Relaxed structures from a DFT study of SiF3I adsorbed on Co/Si-terminated CoSi2(110)

They can include metastable forms and reference structures, such as a clean host or a free molecule. Learned potentials proposed many of the starting structures, and made any amorphous part.

A slab (Co30F3ISi61), relaxed in rev-vdW-DF2 with the first 54 atoms held:
95
Lattice="11.3475 0 0 -3.7825 10.6985 0 0 0 27.5" pbc="T T F"
Co 0 0 6
Si 6.935 0.446 6
Si 9.456 1.337 6
Co 5.043 1.783 6
Si 0.63 2.229 6
Si 3.152 3.12 6
Co -1.261 3.566 6
Si 5.674 4.012 6
Si 8.195 4.904 6
Co 3.783 5.349 6
Si -0.63 5.795 6
Si 1.891 6.687 6
Co -2.522 7.132 6
Si 4.413 7.578 6
Si 6.935 8.47 6
Co 2.522 8.915 6
Si -1.891 9.361 6
Si 0.63 10.253 6
Si 1.261 0.446 7.891
Co 8.195 0.892 7.891
Si 3.783 1.337 7.891
Si 6.304 2.229 7.891
Co 1.891 2.675 7.891
Si 8.826 3.12 7.891
Si 0 4.012 7.891
Co 6.935 4.458 7.891
Si 2.522 4.904 7.891
Si 5.043 5.795 7.891
Co 0.63 6.241 7.891
Si 7.565 6.687 7.891
Si -1.261 7.578 7.891
Co 5.674 8.024 7.891
Si 1.261 8.47 7.891
Si 3.782 9.361 7.891
Co -0.63 9.807 7.891
Si 6.304 10.253 7.891
Co 0 0 9.783
Si 6.935 0.446 9.783
Si 9.456 1.337 9.783
Co 5.043 1.783 9.783
Si 0.63 2.229 9.783
Si 3.152 3.12 9.783
Co -1.261 3.566 9.783
Si 5.674 4.012 9.783
Si 8.195 4.904 9.783
Co 3.783 5.349 9.783
Si -0.63 5.795 9.783
Si 1.891 6.687 9.783
Co -2.522 7.132 9.783
Si 4.413 7.578 9.783
Si 6.935 8.47 9.783
Co 2.522 8.915 9.783
Si -1.891 9.361 9.783
Si 0.63 10.253 9.783
Co 8.193 0.889 11.624
Co 6.936 4.474 11.61
Co 0.615 6.246 11.638
Co 5.69 8.016 11.608
Si 1.252 0.44 11.685
Si 3.796 1.327 11.686
Si 6.304 2.242 11.688
Co 1.896 2.679 11.691
Si 8.824 3.124 11.688
Si -0.018 4.016 11.69
Si 2.526 4.925 11.691
Si 5.037 5.798 11.701
Si -1.296 7.56 11.746
Si 1.278 8.467 11.698
Si 3.787 9.346 11.695
Co -0.636 9.792 11.66
Si 6.309 10.25 11.688
Si 7.599 6.697 11.756
Si 6.971 0.442 13.542
Si 9.421 1.327 13.543
Co 5.066 1.786 13.549
Si 0.545 2.204 13.486
Si 3.242 3.16 13.483
Si -0.598 5.786 13.54
Si 1.874 6.671 13.544
Si -1.911 9.373 13.511
Si 0.674 10.26 13.52
Co 10.06 3.58 13.563
Si 5.728 4.043 13.581
Si 8.118 4.854 13.553
Co 3.788 5.383 13.565
Si 4.493 7.617 13.578
Si 6.852 8.462 13.557
Co 2.541 8.895 13.566
Co 7.554 10.682 13.559
Co 8.825 7.127 13.702
I 8.594 6.996 16.427
F 0.533 7.474 16.842
F -0.8 9.669 16.922
Si -0.805 8.147 17.349
F -0.847 8.065 18.928

A slab (Co30F3ISi61), relaxed in rev-vdW-DF2 with the first 54 atoms held:
95
Lattice="11.3475 0 0 -3.7825 10.6985 0 0 0 27.5" pbc="T T F"
Co 0 0 6
Si 6.935 0.446 6
Si 9.456 1.337 6
Co 5.043 1.783 6
Si 0.63 2.229 6
Si 3.152 3.12 6
Co -1.261 3.566 6
Si 5.674 4.012 6
Si 8.195 4.904 6
Co 3.783 5.349 6
Si -0.63 5.795 6
Si 1.891 6.687 6
Co -2.522 7.132 6
Si 4.413 7.578 6
Si 6.935 8.47 6
Co 2.522 8.915 6
Si -1.891 9.361 6
Si 0.63 10.253 6
Si 1.261 0.446 7.891
Co 8.195 0.892 7.891
Si 3.783 1.337 7.891
Si 6.304 2.229 7.891
Co 1.891 2.675 7.891
Si 8.826 3.12 7.891
Si 0 4.012 7.891
Co 6.935 4.458 7.891
Si 2.522 4.904 7.891
Si 5.043 5.795 7.891
Co 0.63 6.241 7.891
Si 7.565 6.687 7.891
Si -1.261 7.578 7.891
Co 5.674 8.024 7.891
Si 1.261 8.47 7.891
Si 3.782 9.361 7.891
Co -0.63 9.807 7.891
Si 6.304 10.253 7.891
Co 0 0 9.783
Si 6.935 0.446 9.783
Si 9.456 1.337 9.783
Co 5.043 1.783 9.783
Si 0.63 2.229 9.783
Si 3.152 3.12 9.783
Co -1.261 3.566 9.783
Si 5.674 4.012 9.783
Si 8.195 4.904 9.783
Co 3.783 5.349 9.783
Si -0.63 5.795 9.783
Si 1.891 6.687 9.783
Co -2.522 7.132 9.783
Si 4.413 7.578 9.783
Si 6.935 8.47 9.783
Co 2.522 8.915 9.783
Si -1.891 9.361 9.783
Si 0.63 10.253 9.783
Co 1.89 2.675 11.61
Co 0.631 6.24 11.61
Co -0.631 9.807 11.611
Si 1.26 0.447 11.696
Co 8.195 0.893 11.688
Si 3.782 1.337 11.695
Si 6.288 2.228 11.693
Si 8.839 3.129 11.692
Si -0.001 4.012 11.695
Co 6.934 4.458 11.676
Si 2.523 4.902 11.695
Si 5.03 5.788 11.693
Si 7.582 6.687 11.693
Si -1.261 7.578 11.695
Co 5.674 8.023 11.689
Si 1.26 8.469 11.693
Si 3.769 9.358 11.691
Si 6.319 10.257 11.692
Si 6.856 0.421 13.493
Si 9.533 1.366 13.488
Si 5.62 3.995 13.507
Si 8.25 4.92 13.508
Si 4.334 7.552 13.493
Si 7.015 8.492 13.488
Co 0.024 0.009 13.567
Co 5.018 1.78 13.566
Si 0.696 2.259 13.566
Si 3.084 3.095 13.563
Co -1.239 3.578 13.566
Co 3.761 5.337 13.565
Si -0.563 5.819 13.561
Si 1.828 6.66 13.565
Co -2.495 7.136 13.566
Co 2.495 8.907 13.562
Si -1.823 9.382 13.565
Si 0.564 10.231 13.565
F 5.608 8.681 16.746
F 8.56 0.411 16.753
F 7.297 10.616 16.773
Si 5.889 10.132 17.318
I 5.869 10.119 19.719

A slab (Co30F3ISi61), relaxed in rev-vdW-DF2 with the first 54 atoms held:
95
Lattice="11.3475 0 0 -3.7825 10.6985 0 0 0 27.5" pbc="T T F"
Co 0 0 6
Si 6.935 0.446 6
Si 9.456 1.337 6
Co 5.043 1.783 6
Si 0.63 2.229 6
Si 3.152 3.12 6
Co -1.261 3.566 6
Si 5.674 4.012 6
Si 8.195 4.904 6
Co 3.783 5.349 6
Si -0.63 5.795 6
Si 1.891 6.687 6
Co -2.522 7.132 6
Si 4.413 7.578 6
Si 6.935 8.47 6
Co 2.522 8.915 6
Si -1.891 9.361 6
Si 0.63 10.253 6
Si 1.261 0.446 7.891
Co 8.195 0.892 7.891
Si 3.783 1.337 7.891
Si 6.304 2.229 7.891
Co 1.891 2.675 7.891
Si 8.826 3.12 7.891
Si 0 4.012 7.891
Co 6.935 4.458 7.891
Si 2.522 4.904 7.891
Si 5.043 5.795 7.891
Co 0.63 6.241 7.891
Si 7.565 6.687 7.891
Si -1.261 7.578 7.891
Co 5.674 8.024 7.891
Si 1.261 8.47 7.891
Si 3.782 9.361 7.891
Co -0.63 9.807 7.891
Si 6.304 10.253 7.891
Co 0 0 9.783
Si 6.935 0.446 9.783
Si 9.456 1.337 9.783
Co 5.043 1.783 9.783
Si 0.63 2.229 9.783
Si 3.152 3.12 9.783
Co -1.261 3.566 9.783
Si 5.674 4.012 9.783
Si 8.195 4.904 9.783
Co 3.783 5.349 9.783
Si -0.63 5.795 9.783
Si 1.891 6.687 9.783
Co -2.522 7.132 9.783
Si 4.413 7.578 9.783
Si 6.935 8.47 9.783
Co 2.522 8.915 9.783
Si -1.891 9.361 9.783
Si 0.63 10.253 9.783
Co 8.215 0.885 11.609
Co 6.931 4.455 11.628
Co 5.672 8.041 11.61
Co -0.645 9.81 11.625
Si 1.228 0.421 11.749
Si 3.803 1.329 11.701
Si 6.31 2.212 11.694
Co 1.888 2.655 11.663
Si 8.832 3.119 11.688
Si -0.006 4.007 11.684
Si 2.533 4.892 11.686
Si 5.041 5.808 11.688
Co 0.635 6.246 11.69
Si 7.561 6.691 11.687
Si -1.28 7.585 11.692
Si 1.264 8.495 11.694
Si 3.774 9.367 11.702
Si 6.339 10.263 11.756
Si 0.608 2.238 13.513
Si 3.202 3.127 13.518
Si 5.702 4 13.54
Si 8.167 4.9 13.54
Co 3.802 5.352 13.548
Si -0.715 5.774 13.487
Si 1.979 6.731 13.484
Si 7.028 0.487 13.581
Si 9.382 1.327 13.561
Co 5.068 1.752 13.566
Co 10.078 3.553 13.557
Co 8.796 7.152 13.562
Si 4.458 7.612 13.581
Si 6.853 8.415 13.55
Co 2.522 8.959 13.567
Si -1.836 9.361 13.552
Si 0.583 10.227 13.561
Co 7.569 10.68 13.702
I 7.295 10.677 16.421
F 2.79 1.288 16.737
F -1.005 9.438 17.079
Si 1.986 0.078 17.359
F 1.888 0.285 18.924

A slab (Co30F3ISi61), relaxed in rev-vdW-DF2 with the first 54 atoms held:
95
Lattice="11.3475 0 0 -3.7825 10.6985 0 0 0 27.5" pbc="T T F"
Co 0 0 6
Si 6.935 0.446 6
Si 9.456 1.337 6
Co 5.043 1.783 6
Si 0.63 2.229 6
Si 3.152 3.12 6
Co -1.261 3.566 6
Si 5.674 4.012 6
Si 8.195 4.904 6
Co 3.783 5.349 6
Si -0.63 5.795 6
Si 1.891 6.687 6
Co -2.522 7.132 6
Si 4.413 7.578 6
Si 6.935 8.47 6
Co 2.522 8.915 6
Si -1.891 9.361 6
Si 0.63 10.253 6
Si 1.261 0.446 7.891
Co 8.195 0.892 7.891
Si 3.783 1.337 7.891
Si 6.304 2.229 7.891
Co 1.891 2.675 7.891
Si 8.826 3.12 7.891
Si 0 4.012 7.891
Co 6.935 4.458 7.891
Si 2.522 4.904 7.891
Si 5.043 5.795 7.891
Co 0.63 6.241 7.891
Si 7.565 6.687 7.891
Si -1.261 7.578 7.891
Co 5.674 8.024 7.891
Si 1.261 8.47 7.891
Si 3.782 9.361 7.891
Co -0.63 9.807 7.891
Si 6.304 10.253 7.891
Co 0 0 9.783
Si 6.935 0.446 9.783
Si 9.456 1.337 9.783
Co 5.043 1.783 9.783
Si 0.63 2.229 9.783
Si 3.152 3.12 9.783
Co -1.261 3.566 9.783
Si 5.674 4.012 9.783
Si 8.195 4.904 9.783
Co 3.783 5.349 9.783
Si -0.63 5.795 9.783
Si 1.891 6.687 9.783
Co -2.522 7.132 9.783
Si 4.413 7.578 9.783
Si 6.935 8.47 9.783
Co 2.522 8.915 9.783
Si -1.891 9.361 9.783
Si 0.63 10.253 9.783
Co 8.191 0.889 11.627
Co 6.932 4.475 11.609
Co 0.616 6.243 11.623
Co 5.694 8.018 11.608
Si 1.255 0.443 11.683
Si 3.793 1.327 11.685
Si 6.303 2.243 11.687
Co 1.896 2.681 11.691
Si 8.821 3.125 11.687
Si -0.02 4.019 11.692
Si 2.525 4.93 11.694
Si 5.035 5.802 11.702
Si -1.293 7.552 11.748
Si 1.282 8.459 11.7
Si 3.79 9.344 11.694
Co -0.634 9.787 11.669
Si 6.309 10.251 11.688
Si 7.6 6.697 11.756
Si 6.965 0.432 13.542
Si 9.424 1.335 13.54
Co 5.064 1.788 13.547
Si 0.545 2.209 13.486
Si 3.242 3.168 13.484
Si -1.926 9.366 13.507
Si 0.693 10.262 13.51
Co 10.055 3.587 13.562
Si 5.718 4.048 13.582
Si 8.11 4.848 13.552
Co 3.782 5.397 13.567
Si -0.574 5.795 13.552
Si 1.839 6.66 13.563
Si 4.512 7.621 13.582
Si 6.861 8.46 13.562
Co 2.55 8.88 13.566
Co 7.554 10.688 13.557
Co 8.83 7.112 13.702
I 8.562 7.094 16.422
F 0.16 8.642 16.734
F 0.352 6.099 17.069
Si -0.543 7.37 17.356
F -0.652 7.566 18.922

A slab (Co30F3ISi61), relaxed in rev-vdW-DF2 with the first 54 atoms held:
95
Lattice="11.3475 0 0 -3.7825 10.6985 0 0 0 27.5" pbc="T T F"
Co 0 0 6
Si 6.935 0.446 6
Si 9.456 1.337 6
Co 5.043 1.783 6
Si 0.63 2.229 6
Si 3.152 3.12 6
Co -1.261 3.566 6
Si 5.674 4.012 6
Si 8.195 4.904 6
Co 3.783 5.349 6
Si -0.63 5.795 6
Si 1.891 6.687 6
Co -2.522 7.132 6
Si 4.413 7.578 6
Si 6.935 8.47 6
Co 2.522 8.915 6
Si -1.891 9.361 6
Si 0.63 10.253 6
Si 1.261 0.446 7.891
Co 8.195 0.892 7.891
Si 3.783 1.337 7.891
Si 6.304 2.229 7.891
Co 1.891 2.675 7.891
Si 8.826 3.12 7.891
Si 0 4.012 7.891
Co 6.935 4.458 7.891
Si 2.522 4.904 7.891
Si 5.043 5.795 7.891
Co 0.63 6.241 7.891
Si 7.565 6.687 7.891
Si -1.261 7.578 7.891
Co 5.674 8.024 7.891
Si 1.261 8.47 7.891
Si 3.782 9.361 7.891
Co -0.63 9.807 7.891
Si 6.304 10.253 7.891
Co 0 0 9.783
Si 6.935 0.446 9.783
Si 9.456 1.337 9.783
Co 5.043 1.783 9.783
Si 0.63 2.229 9.783
Si 3.152 3.12 9.783
Co -1.261 3.566 9.783
Si 5.674 4.012 9.783
Si 8.195 4.904 9.783
Co 3.783 5.349 9.783
Si -0.63 5.795 9.783
Si 1.891 6.687 9.783
Co -2.522 7.132 9.783
Si 4.413 7.578 9.783
Si 6.935 8.47 9.783
Co 2.522 8.915 9.783
Si -1.891 9.361 9.783
Si 0.63 10.253 9.783
Co 8.213 0.888 11.621
Co 1.892 2.656 11.62
Co 0.636 6.247 11.644
Co 5.673 8.042 11.637
Co -0.648 9.812 11.611
Si 3.794 1.331 11.704
Si 6.305 2.202 11.693
Si 8.844 3.114 11.69
Si 0.004 4.007 11.686
Co 6.929 4.453 11.68
Si 2.526 4.889 11.688
Si 5.031 5.811 11.688
Si 7.566 6.695 11.683
Si -1.272 7.582 11.691
Si 1.26 8.492 11.697
Si 3.765 9.368 11.704
Si 1.226 0.431 11.756
Si 6.34 10.271 11.754
Si 5.604 3.969 13.49
Si 8.262 4.922 13.491
Co 3.771 5.351 13.549
Si -0.629 5.798 13.527
Si 1.896 6.714 13.521
Si 6.909 8.434 13.528
Si 7.003 0.48 13.573
Si 9.4 1.34 13.553
Co 5.052 1.739 13.567
Si 0.695 2.267 13.551
Si 3.124 3.095 13.57
Co -1.235 3.551 13.559
Co -2.527 7.151 13.558
Si 4.406 7.59 13.551
Co 2.508 8.955 13.572
Si -1.823 9.374 13.56
Si 0.546 10.21 13.574
Co -3.782 10.697 13.703
I 11.096 0.019 16.419
F 2.933 0.994 16.785
F -1.141 9.153 17.086
Si -1.787 10.566 17.376
F 1.897 0.061 18.943
